Simulation summary

- α-cristobalite SiO2(101) with 4.9 single Si-OH groups per nm², reaction O-H* + SiMe2(NMe2)2 → O-SiMe2(NMe2)* + HNMe2 (first ligand exchange), periodic surface cell, 1.63 nm²: r2SCAN+rVV10 (remark: not checked against measurements) precursor-state adsorption energy before reaction (negative = bound) -1.00 eV, reaction energy ΔE, separated reactants → separated products -0.97 eV, reaction energy for the lowest-energy site found, between separated reactants and separated products -1.34 eV
- silicon (100)-(2×1) with a single hydrogen on each dimer atom, etch step (*Si)2SiF2 + HCl(g) → (*Si)SiClF2 + *SiH (HCl breaking the Si-Si back bond; once the site has reacted with 1 HF), 1.18 nm^2 surface supercell: ωB97M-V//r2SCAN+rVV10 (remark: not checked against measurements) adsorption energy of the unreacted molecule (negative = exothermic) -0.21 eV, energy of reaction, separated reactants to product -0.83 eV
- H-terminated Si0.5Ge0.5(001)-(2×1) at the in-plane lattice parameter of Si (−2.0% strain), reaction Si3H8(g) + H* → SiH3* + Si2H6(g) (exchange with a surface group; the molecule's Si atom gives one of its own H atoms to the leaving group, and takes the surface's) at a surface Si atom, periodic surface cell, 2.36 nm²: ωB97M-V//r2SCAN+rVV10 with a CCSD(T) cluster correction (remark: not checked against measurements; one random arrangement of the alloy) precursor-state adsorption energy before reaction (negative = bound) -0.59 eV, reaction energy ΔE, separated reactants → separated products -0.28 eV, reaction energy ΔE, separated reactants → adsorbed products (before desorption) -0.55 eV, ΔE_des of the gaseous product 0.27 eV